Relaxed structures from a DFT study of the reaction Sn-O-H* + Sn(NMe2)4 → Sn-O-Sn(NMe2)3* + HNMe2 (next cycle's ligand exchange; following O-H* + SnCl4 → O-SnCl3* + HCl and then O-SnCl3* + H2O → O-SnCl2(OH)* + HCl and then O-SnCl2(OH)* + H2O → O-SnCl(OH)2* + HCl and then O-SnCl(OH)2* + H2O → O-Sn(OH)3* + HCl; the grafted Sn is bonded to one O and one OH of the surface) on α-cristobalite SiO2(101) with 4.9 single silanols per nm²

They can include metastable forms, forms that only their symmetry keeps from distorting, and reference structures, such as a clean host or a free molecule. Many lattices were held, and may come from another functional. Learned potentials proposed many of the starting structures, and made any amorphous part.

A slab (6 C, 35 H, 3 N, 67 O, 32 Si and 2 Sn atoms), relaxed in r2SCAN+rVV10 with the first 40 atoms held:
145
Lattice="12.8567 0 0 -2.0524 12.6918 0 0 0 27.5" pbc="T T F"
H 7.08 2.814 6
H 3.353 5.987 6
H -0.375 9.16 6
H 8.755 12.333 6
H 1.73 0.184 6.474
H 10.859 3.357 6.474
H 7.132 6.53 6.474
H 3.405 9.703 6.474
O 5.86 1.102 7.332
O 2.133 4.275 7.332
O 11.262 7.448 7.332
O 7.535 10.621 7.332
Si 6.589 2.542 7.355
Si 2.862 5.715 7.355
Si -0.866 8.888 7.355
Si 8.264 12.061 7.355
Si 2.254 0.294 7.843
O 9.266 0.518 7.774
Si 11.383 3.467 7.843
O 5.539 3.691 7.774
Si 7.656 6.64 7.843
O 1.812 6.864 7.774
Si 3.929 9.813 7.843
O 10.942 10.037 7.774
O 0 2.816 7.898
O 9.129 5.989 7.898
O 5.402 9.162 7.898
O 1.675 12.335 7.898
Si 5.232 0.017 8.345
O 2.383 1.84 8.29
Si 1.505 3.19 8.345
O 11.512 5.013 8.29
Si 10.634 6.363 8.345
O 7.785 8.186 8.29
Si 6.907 9.536 8.345
O 4.058 11.358 8.29
O 7.806 2.577 8.414
O 4.078 5.75 8.414
O 0.351 8.923 8.414
O 9.48 12.096 8.414
Si 9.111 1.722 8.85
Si 1.643 8.065 8.844
Si 10.775 11.238 8.846
O 10.41 2.679 8.864
Si 5.377 4.893 8.859
O 6.681 5.848 8.866
O 2.956 9.01 8.871
O -0.772 12.185 8.869
O 5.253 0.624 9.843
O 1.577 3.835 9.819
O 10.713 7.005 9.818
O 6.906 10.132 9.857
O 1.365 7.47 10.317
O 10.502 10.663 10.328
O 8.966 1.154 10.355
O 5.196 4.339 10.37
O 0.271 2.023 11.181
O 9.27 5.286 11.168
Si 4.688 0.319 11.327
Si 0.964 3.483 11.262
Si 10.064 6.694 11.252
O 1.937 11.552 11.324
O 5.558 8.454 11.361
Si 6.361 9.864 11.357
O -0.138 4.606 11.633
O 9.039 7.878 11.615
O 3.629 1.474 11.731
O 3.42 6.94 11.847
Si 1.938 7.583 11.817
O -0.25 10.115 11.78
Si -1.718 10.777 11.809
O 5.364 11.054 11.814
Si 9.521 1.367 11.863
Si 5.705 4.477 11.903
O 10.995 0.747 12.069
O 7.2 3.889 12.07
Si 12.557 1.033 12.338
O 9.622 2.93 12.264
Si 8.739 4.279 12.326
O 2.069 9.111 12.322
Si 1.222 10.504 12.344
O -1.569 12.318 12.275
O 5.901 0.4 12.394
O 2.124 3.531 12.384
O 5.78 6.023 12.393
O 11.226 6.654 12.378
Si 4.892 7.368 12.362
O 7.576 9.857 12.425
Si -0.332 5.764 12.743
O 8.502 0.603 12.842
Si 3.417 2.655 12.824
O 0.964 6.734 12.801
Si 8.896 8.991 12.783
O 10.174 9.982 12.835
Si 5.188 12.295 12.847
O 4.714 3.628 12.855
O -0.071 1.751 13.789
O 8.909 5.014 13.779
O 1.096 11.141 13.8
O 4.811 7.985 13.871
H 4.237 8.787 13.928
H 0.841 1.724 14.124
H 9.806 5 14.142
O -0.649 5.076 14.189
H 8.614 7.301 14.191
O 8.763 8.255 14.222
O 3.035 2.075 14.285
H -0.392 4.147 14.27
O 5.034 11.829 14.39
H 4.505 11.006 14.556
H 3.622 1.439 14.756
H 2.945 5.875 14.784
O 3.407 9.876 14.964
H 1.062 7.443 15.106
H 5.489 0.278 15.313
H 6.912 9.144 15.494
Sn 1.902 11.073 15.616
O 4.594 0.261 15.692
H -0.526 10.881 15.84
C 3.045 5.814 15.878
H 4.09 5.602 16.114
H 2.441 4.964 16.22
H 6.527 6.773 16.244
C 1.196 7.328 16.19
H 6.195 10.467 16.435
H 0.553 6.499 16.509
Sn 3.803 8.629 16.494
C 6.624 9.465 16.501
O 0.167 10.804 16.508
N 2.581 7.024 16.565
H 0.835 8.236 16.681
H 7.537 9.528 17.105
C 6.272 7.191 17.23
N 5.7 8.535 17.158
H 4.475 11.537 17.169
N 2.829 10.246 17.56
H 5.587 6.507 17.738
H 7.195 7.238 17.82
C 3.861 11.209 18.012
H 1.194 9.192 18.405
H 3.379 12.095 18.436
C 1.948 9.921 18.694
H 4.513 10.756 18.766
H 1.431 10.824 19.032
H 2.537 9.52 19.528

A slab (6 C, 35 H, 3 N, 67 O, 32 Si and 2 Sn atoms), relaxed in r2SCAN+rVV10 with the first 40 atoms held:
145
Lattice="12.8567 0 0 -2.0524 12.6918 0 0 0 27.5" pbc="T T F"
H 7.08 2.814 6
H 3.353 5.987 6
H -0.375 9.16 6
H 8.755 12.333 6
H 1.73 0.184 6.474
H 10.859 3.357 6.474
H 7.132 6.53 6.474
H 3.405 9.703 6.474
O 5.86 1.102 7.332
O 2.133 4.275 7.332
O 11.262 7.448 7.332
O 7.535 10.621 7.332
Si 6.589 2.542 7.355
Si 2.862 5.715 7.355
Si -0.866 8.888 7.355
Si 8.264 12.061 7.355
Si 2.254 0.294 7.843
O 9.266 0.518 7.774
Si 11.383 3.467 7.843
O 5.539 3.691 7.774
Si 7.656 6.64 7.843
O 1.812 6.864 7.774
Si 3.929 9.813 7.843
O 10.942 10.037 7.774
O 0 2.816 7.898
O 9.129 5.989 7.898
O 5.402 9.162 7.898
O 1.675 12.335 7.898
Si 5.232 0.017 8.345
O 2.383 1.84 8.29
Si 1.505 3.19 8.345
O 11.512 5.013 8.29
Si 10.634 6.363 8.345
O 7.785 8.186 8.29
Si 6.907 9.536 8.345
O 4.058 11.358 8.29
O 7.806 2.577 8.414
O 4.078 5.75 8.414
O 0.351 8.923 8.414
O 9.48 12.096 8.414
Si 1.648 8.064 8.849
Si 9.108 1.718 8.853
O 10.407 2.676 8.867
Si 5.378 4.894 8.857
O 6.682 5.847 8.865
O 2.954 9.018 8.867
Si 10.781 11.238 8.851
O -0.774 12.195 8.865
O 5.228 0.665 9.824
O 1.533 3.844 9.816
O 10.634 7.003 9.829
O 6.95 10.172 9.825
O 1.43 7.462 10.331
O 10.589 10.659 10.345
O 8.938 1.13 10.355
O 5.191 4.345 10.368
O 0.079 2.185 11.235
O 5.499 8.493 11.234
Si 4.569 0.435 11.28
Si 0.861 3.604 11.256
O 9.2 5.36 11.285
Si 9.985 6.781 11.288
Si 6.291 9.903 11.264
O 1.754 11.704 11.281
O 3.582 1.653 11.648
O -0.165 4.809 11.579
O 8.979 7.994 11.643
O 5.258 11.115 11.581
Si 9.426 1.353 11.885
Si 5.66 4.555 11.907
Si 1.935 7.682 11.852
Si -1.748 10.876 11.866
O 3.402 7.04 12.058
O -0.29 10.231 12.081
O 10.897 0.761 12.167
O 7.126 3.921 12.153
O 2.091 9.246 12.199
O -1.622 12.448 12.221
O 9.498 2.917 12.26
O 5.788 6.115 12.315
O 5.785 0.455 12.36
Si 12.457 1.129 12.376
O 2.016 3.641 12.382
Si 8.672 4.302 12.398
O 11.162 6.791 12.398
Si 4.924 7.481 12.374
O 7.433 9.951 12.405
Si 1.253 10.621 12.396
Si -0.377 5.921 12.74
Si 5.035 12.274 12.672
O 8.377 0.539 12.835
Si 3.328 2.784 12.793
O 0.896 6.918 12.835
Si 8.787 9.133 12.79
O 10.049 10.138 12.839
O 4.61 3.778 12.861
O -0.141 1.795 13.843
O 5.146 8.206 13.805
O 8.863 4.925 13.887
O 1.476 11.211 13.858
H 0.785 1.786 14.14
H 9.765 5.164 14.143
O 4.708 11.488 14.112
O 2.951 2.135 14.22
O -0.7 5.185 14.159
H 5.109 10.604 14.166
H -0.38 4.28 14.263
O 8.636 8.5 14.272
H 7.844 7.973 14.424
H 4.407 8.55 14.373
H 3.617 1.514 14.639
H 6.544 3.739 15.016
H 8.428 1.978 15.058
O 4.787 0.646 15.304
O 3.481 9.454 15.402
Sn 2.706 11.327 15.42
H 2.852 8.897 15.876
C 8.499 2.232 16.126
C 6.693 3.837 16.101
H 5.973 11.98 16.117
H 9.192 3.077 16.21
H 7.402 4.657 16.259
H 0.449 10.894 16.321
H 5.738 4.117 16.557
H 8.939 1.387 16.661
N 7.226 2.621 16.73
O 1.294 10.964 16.782
Sn 5.744 1.255 16.928
H 5.624 10.409 16.863
C 5.558 11.494 16.999
N 4.147 11.878 17.196
H 2.993 0.488 17.824
H 2.488 2.191 17.765
H 6.16 11.77 17.873
C 3.103 1.46 18.313
N 4.503 1.853 18.381
H 3.718 10.214 18.414
C 3.668 11.307 18.471
H 4.14 3.947 18.553
H 2.634 11.591 18.655
C 4.709 3.134 19.031
H 5.767 3.406 19.024
H 2.697 1.375 19.33
H 4.297 11.642 19.304
H 4.381 3.075 20.078

A slab (6 C, 35 H, 3 N, 67 O, 32 Si and 2 Sn atoms), relaxed in r2SCAN+rVV10 with the first 40 atoms held:
145
Lattice="12.8567 0 0 -2.0524 12.6918 0 0 0 27.5" pbc="T T F"
H 7.08 2.814 6
H 3.353 5.987 6
H -0.375 9.16 6
H 8.755 12.333 6
H 1.73 0.184 6.474
H 10.859 3.357 6.474
H 7.132 6.53 6.474
H 3.405 9.703 6.474
O 5.86 1.102 7.332
O 2.133 4.275 7.332
O 11.262 7.448 7.332
O 7.535 10.621 7.332
Si 6.589 2.542 7.355
Si 2.862 5.715 7.355
Si -0.866 8.888 7.355
Si 8.264 12.061 7.355
Si 2.254 0.294 7.843
O 9.266 0.518 7.774
Si 11.383 3.467 7.843
O 5.539 3.691 7.774
Si 7.656 6.64 7.843
O 1.812 6.864 7.774
Si 3.929 9.813 7.843
O 10.942 10.037 7.774
O 0 2.816 7.898
O 9.129 5.989 7.898
O 5.402 9.162 7.898
O 1.675 12.335 7.898
Si 5.232 0.017 8.345
O 2.383 1.84 8.29
Si 1.505 3.19 8.345
O 11.512 5.013 8.29
Si 10.634 6.363 8.345
O 7.785 8.186 8.29
Si 6.907 9.536 8.345
O 4.058 11.358 8.29
O 7.806 2.577 8.414
O 4.078 5.75 8.414
O 0.351 8.923 8.414
O 9.48 12.096 8.414
Si 1.648 8.064 8.849
Si 9.108 1.718 8.853
O 10.408 2.676 8.868
Si 5.378 4.894 8.858
O 6.683 5.847 8.865
O 2.954 9.018 8.867
Si 10.781 11.238 8.851
O -0.775 12.196 8.865
O 5.228 0.665 9.824
O 1.533 3.843 9.816
O 10.637 7.002 9.829
O 6.953 10.17 9.825
O 1.427 7.462 10.33
O 10.589 10.658 10.344
O 8.937 1.132 10.356
O 5.192 4.348 10.37
O 0.078 2.182 11.233
O 5.502 8.487 11.229
Si 4.569 0.431 11.279
Si 0.861 3.602 11.256
O 9.203 5.355 11.282
Si 9.986 6.776 11.286
Si 6.293 9.897 11.264
O 1.754 11.7 11.275
O 3.583 1.649 11.65
O -0.165 4.806 11.581
O 8.978 7.989 11.637
O 5.26 11.109 11.581
Si 9.424 1.35 11.887
Si 5.659 4.556 11.91
Si 1.933 7.68 11.851
Si -1.749 10.874 11.865
O 3.401 7.038 12.053
O -0.291 10.229 12.081
O 10.896 0.759 12.167
O 7.126 3.922 12.155
O 2.09 9.243 12.202
O -1.622 12.446 12.222
O 9.495 2.914 12.266
O 5.785 6.114 12.323
O 5.785 0.446 12.36
Si 12.456 1.127 12.374
O 2.015 3.636 12.382
Si 8.673 4.301 12.398
O 11.162 6.789 12.398
Si 4.921 7.481 12.373
O 7.434 9.942 12.407
Si 1.253 10.62 12.394
Si -0.378 5.919 12.741
Si 5.035 12.267 12.673
O 8.376 0.534 12.836
Si 3.329 2.781 12.793
O 0.896 6.915 12.836
Si 8.79 9.126 12.787
O 10.047 10.136 12.837
O 4.61 3.775 12.862
O -0.142 1.794 13.842
O 5.134 8.218 13.799
O 8.866 4.93 13.884
O 1.478 11.216 13.852
H 0.785 1.786 14.137
H 9.769 5.157 14.144
O 4.709 11.476 14.111
O 2.951 2.133 14.221
O -0.701 5.183 14.159
H 5.104 10.588 14.156
H -0.382 4.278 14.262
O 8.654 8.484 14.267
H 7.891 7.915 14.412
H 4.393 8.549 14.371
H 3.619 1.512 14.637
H 8.433 2.025 15.04
H 6.593 3.818 15.095
O 4.798 0.647 15.295
O 3.464 9.448 15.402
Sn 2.706 11.327 15.417
H 2.825 8.894 15.866
C 8.514 2.214 16.12
H 5.972 11.938 16.119
C 6.748 3.86 16.183
H 9.232 3.033 16.252
H 0.443 10.918 16.311
H 7.477 4.655 16.377
H 8.931 1.327 16.604
N 7.255 2.604 16.749
H 5.802 4.141 16.658
O 1.286 10.983 16.775
Sn 5.754 1.256 16.918
H 5.603 10.381 16.885
C 5.55 11.469 17.006
N 4.144 11.874 17.193
H 2.953 0.577 17.7
H 2.512 2.301 17.692
H 6.153 11.748 17.879
C 3.083 1.526 18.227
N 4.493 1.862 18.349
H 3.674 10.218 18.408
C 3.648 11.312 18.466
H 4.195 3.955 18.617
H 2.62 11.62 18.648
C 4.731 3.102 19.063
H 5.797 3.341 19.085
H 2.644 1.418 19.229
H 4.282 11.633 19.301
H 4.384 3.004 20.101

A slab (6 C, 35 H, 3 N, 67 O, 32 Si and 2 Sn atoms), relaxed in r2SCAN+rVV10 with the first 40 atoms held:
145
Lattice="12.8567 0 0 -2.0524 12.6918 0 0 0 27.5" pbc="T T F"
H 7.08 2.814 6
H 3.353 5.987 6
H -0.375 9.16 6
H 8.755 12.333 6
H 1.73 0.184 6.474
H 10.859 3.357 6.474
H 7.132 6.53 6.474
H 3.405 9.703 6.474
O 5.86 1.102 7.332
O 2.133 4.275 7.332
O 11.262 7.448 7.332
O 7.535 10.621 7.332
Si 6.589 2.542 7.355
Si 2.862 5.715 7.355
Si -0.866 8.888 7.355
Si 8.264 12.061 7.355
Si 2.254 0.294 7.843
O 9.266 0.518 7.774
Si 11.383 3.467 7.843
O 5.539 3.691 7.774
Si 7.656 6.64 7.843
O 1.812 6.864 7.774
Si 3.929 9.813 7.843
O 10.942 10.037 7.774
O 0 2.816 7.898
O 9.129 5.989 7.898
O 5.402 9.162 7.898
O 1.675 12.335 7.898
Si 5.232 0.017 8.345
O 2.383 1.84 8.29
Si 1.505 3.19 8.345
O 11.512 5.013 8.29
Si 10.634 6.363 8.345
O 7.785 8.186 8.29
Si 6.907 9.536 8.345
O 4.058 11.358 8.29
O 7.806 2.577 8.414
O 4.078 5.75 8.414
O 0.351 8.923 8.414
O 9.48 12.096 8.414
Si 9.111 1.722 8.849
Si 1.643 8.065 8.845
Si 10.775 11.237 8.846
O 10.41 2.68 8.865
Si 5.377 4.893 8.859
O 6.681 5.848 8.866
O 2.956 9.011 8.871
O -0.772 12.186 8.869
O 5.254 0.625 9.843
O 1.574 3.835 9.819
O 10.712 7.007 9.817
O 6.904 10.131 9.858
O 1.367 7.473 10.32
O 10.503 10.662 10.327
O 8.966 1.153 10.354
O 5.197 4.341 10.371
O 0.26 2.031 11.185
O 9.264 5.292 11.166
Si 10.059 6.7 11.25
Si 4.681 0.322 11.325
Si 0.958 3.489 11.262
O 1.926 11.558 11.316
O 5.547 8.461 11.365
Si 6.355 9.868 11.357
O -0.138 4.618 11.631
O 9.036 7.886 11.609
O 3.626 1.481 11.726
Si 1.935 7.589 11.823
O -0.255 10.117 11.792
Si -1.722 10.78 11.811
O 5.362 11.063 11.807
Si 9.517 1.37 11.863
Si 5.704 4.483 11.905
O 3.414 6.943 11.863
O 10.989 0.748 12.077
O 7.198 3.895 12.078
Si 12.551 1.037 12.34
O 9.62 2.935 12.257
Si 8.739 4.283 12.325
O 2.068 9.119 12.324
Si 1.22 10.511 12.343
O -1.572 12.323 12.272
O 5.89 0.398 12.399
O 2.118 3.536 12.385
O 5.778 6.029 12.392
O 11.218 6.661 12.379
Si 4.888 7.374 12.372
O 7.569 9.861 12.427
Si -0.338 5.774 12.744
O 8.491 0.614 12.841
Si 3.414 2.661 12.821
O 0.955 6.746 12.807
Si 8.889 8.995 12.782
O 10.165 9.989 12.836
Si 5.182 12.299 12.845
O 4.71 3.634 12.854
O -0.074 1.751 13.793
O 8.919 5.017 13.777
O 1.106 11.155 13.797
O 4.816 7.985 13.883
H 4.241 8.783 13.952
H 0.839 1.725 14.124
H 9.82 5.004 14.132
O -0.659 5.081 14.187
H 8.627 7.296 14.184
O 8.756 8.254 14.218
O 3.033 2.079 14.281
H -0.396 4.154 14.269
O 5.035 11.829 14.388
H 4.505 11.008 14.559
H 3.627 1.449 14.753
H 2.933 5.898 14.837
O 3.406 9.883 14.989
H 1.049 7.49 15.132
H 5.497 0.295 15.297
H 6.985 9.01 15.623
Sn 1.903 11.1 15.615
O 4.604 0.284 15.681
H -0.527 10.912 15.822
C 3.029 5.846 15.932
H 4.075 5.645 16.173
C 1.172 7.36 16.216
H 2.431 4.994 16.279
H 6.214 10.414 16.382
H 0.531 6.522 16.516
H 6.504 6.722 16.519
Sn 3.779 8.661 16.541
O 0.161 10.844 16.497
N 2.553 7.059 16.607
C 6.631 9.423 16.574
H 0.802 8.258 16.717
N 5.657 8.557 17.246
H 7.5 9.544 17.233
H 4.49 11.547 17.175
C 6.192 7.214 17.453
N 2.812 10.301 17.575
H 5.46 6.58 17.961
C 3.854 11.258 18.015
H 7.075 7.288 18.1
H 1.15 9.294 18.421
H 3.382 12.165 18.402
C 1.918 10.009 18.708
H 4.484 10.815 18.795
H 1.418 10.927 19.032
H 2.493 9.606 19.551

A slab (6 C, 35 H, 3 N, 67 O, 32 Si and 2 Sn atoms), relaxed in r2SCAN+rVV10 with the first 40 atoms held:
145
Lattice="12.8567 0 0 -2.0524 12.6918 0 0 0 27.5" pbc="T T F"
H 7.08 2.814 6
H 3.353 5.987 6
H -0.375 9.16 6
H 8.755 12.333 6
H 1.73 0.184 6.474
H 10.859 3.357 6.474
H 7.132 6.53 6.474
H 3.405 9.703 6.474
O 5.86 1.102 7.332
O 2.133 4.275 7.332
O 11.262 7.448 7.332
O 7.535 10.621 7.332
Si 6.589 2.542 7.355
Si 2.862 5.715 7.355
Si -0.866 8.888 7.355
Si 8.264 12.061 7.355
Si 2.254 0.294 7.843
O 9.266 0.518 7.774
Si 11.383 3.467 7.843
O 5.539 3.691 7.774
Si 7.656 6.64 7.843
O 1.812 6.864 7.774
Si 3.929 9.813 7.843
O 10.942 10.037 7.774
O 0 2.816 7.898
O 9.129 5.989 7.898
O 5.402 9.162 7.898
O 1.675 12.335 7.898
Si 5.232 0.017 8.345
O 2.383 1.84 8.29
Si 1.505 3.19 8.345
O 11.512 5.013 8.29
Si 10.634 6.363 8.345
O 7.785 8.186 8.29
Si 6.907 9.536 8.345
O 4.058 11.358 8.29
O 7.806 2.577 8.414
O 4.078 5.75 8.414
O 0.351 8.923 8.414
O 9.48 12.096 8.414
Si 1.644 8.063 8.847
Si 9.106 1.718 8.858
O 10.409 2.673 8.869
Si 5.378 4.898 8.862
O 6.687 5.844 8.864
O 2.954 9.013 8.869
Si 10.78 11.238 8.85
O -0.775 12.195 8.866
O 5.236 0.645 9.834
O 1.538 3.814 9.834
O 10.645 6.993 9.831
O 7.01 10.173 9.818
O 1.378 7.458 10.318
O 10.577 10.656 10.341
O 8.915 1.151 10.368
O 5.182 4.4 10.39
O 5.527 8.446 11.118
O 0.061 2.15 11.235
Si 6.31 9.859 11.227
O 1.684 11.694 11.241
Si 4.558 0.393 11.277
Si 0.866 3.557 11.274
O 9.241 5.291 11.261
Si 9.994 6.73 11.28
O 5.265 11.069 11.501
O -0.152 4.767 11.608
O 8.958 7.915 11.639
O 3.614 1.639 11.657
Si 1.9 7.678 11.832
Si 9.375 1.328 11.913
Si 5.628 4.61 11.939
Si 11.059 10.856 11.873
O 3.375 7.041 11.97
O -0.341 10.212 12.108
O 10.857 0.755 12.174
O 7.1 3.993 12.173
O 2.049 9.246 12.169
Si 4.875 7.538 12.303
O -1.671 12.422 12.252
O 5.753 0.335 12.38
Si 12.417 1.111 12.381
O 9.419 2.879 12.351
O 2 3.555 12.426
Si 8.657 4.303 12.413
O 5.727 6.162 12.403
O 11.162 6.757 12.399
O 7.403 9.865 12.416
Si 1.205 10.615 12.371
Si 5.024 12.17 12.648
O 8.34 0.461 12.834
Si 3.354 2.751 12.815
Si -0.374 5.894 12.751
O 0.893 6.898 12.834
Si 8.763 9.051 12.787
O 9.986 10.106 12.819
O 4.588 3.797 12.87
O 4.942 8.477 13.626
O -0.184 1.79 13.845
O 1.468 11.24 13.82
O 8.876 5.012 13.867
H 4.998 10.289 13.861
O 4.72 11.233 14.011
H 0.731 1.737 14.164
O 3.045 2.075 14.248
H 9.794 5.074 14.169
O -0.701 5.174 14.178
H -0.371 4.273 14.289
H 8.412 7.442 14.283
O 8.644 8.378 14.255
H 4.127 8.554 14.256
H 3.702 1.462 14.653
O 3.039 9.044 15.141
H 4.393 6.611 15.343
Sn 2.824 11.087 15.258
O 4.915 0.39 15.39
H 6.014 6.953 15.971
H 5.669 9.614 16.021
H 5.391 0.727 16.155
C 5.016 6.566 16.237
H 5.132 5.504 16.5
H 0.645 10.37 16.474
H 6.073 11.284 16.468
C 5.567 10.371 16.801
O 1.532 10.578 16.793
Sn 3.032 8.76 17.133
N 4.146 10.642 17.08
N 4.402 7.281 17.335
H 6.076 9.999 17.698
H 4.553 12.519 17.971
C 4.018 11.586 18.196
H 2.966 11.812 18.377
H 2.505 6.254 18.557
H 0.74 6.446 18.62
C 5.088 7.093 18.591
H 6.133 7.448 18.557
N 1.86 8.252 18.699
H -0.213 8.756 18.67
H 5.122 6.026 18.869
C 1.696 6.838 18.999
H 0.899 10.1 19.006
H 4.458 11.175 19.113
C 0.733 9.036 19.164
H 4.577 7.625 19.4
H 1.709 6.683 20.087
H 0.598 8.862 20.24
